At the r2SCAN+rVV10 level, the band of the symmetric Si-C stretch of CH3 bonded to Si (mixed with the symmetric Si-O stretch of O bonded to two Si; one mode per cell) at the reacting site before the step O-SiMe3* + Al2Me6 → O-Al2Me5* + SiMe4 (earlier: SiMe3(NMe2) binds at O-H and loses NMe2 as HNMe2) on alpha-cristobalite SiO2 (101) surface carrying 4.9 × 10¹⁴ single silanols/cm² (cell covering 1.6 square nanometres) (remark: not checked against measurements; less sure, as it couples to atoms that were held) shows an IR band intensity per simulation cell (electric field along the surface normal) of 7.0 km/mol.
At the rev-vdW-DF2 level, the band of the bend of SiH bonded to three Si (6 modes per cell) at the reacting site before the step N-H* + HfCl4 → N-HfCl3* + HCl on Si(100)-2×1 saturated with one NH2 and one H per dimer (NH2 groups aligned on one side of the row) (cell covering 1.2 square nanometres) (remark: not checked against measurements) shows an IR band intensity per simulation cell (electric field along the surface normal) of 1.3 km/mol.
At the DFT (PBEsol) level, the band of the Ru-F stretch of F bonded to Mo and Ru (mixed with the antisymmetric Mo-F stretch of F bonded to Mo and Ru; 3 modes per cell) at the reacting site after the step MoF6 → MoF5* + F* on clean Ru(0001) surface (cell covering 1.0 square nanometres) (remark: not checked against measurements; the product may have lower forms) shows an IR band intensity per simulation cell (electric field along the surface normal) of 8.2 km/mol.
According to DFT (PBEsol), the band of the antisymmetric stretch of H bonded to two B (one mode per cell) at the reacting site after the step N-H* + B2H6 → N-B2H5* + H2 on β-Si3N4(0001) with surface densities of 6.0 nm⁻² for NH2 and 6.0 nm⁻² for NH (cell covering 1.5 square nanometres) (remark: not checked against measurements; the product may have lower forms) has an IR band intensity per simulation cell (electric field along the surface normal) of 0.7 km/mol.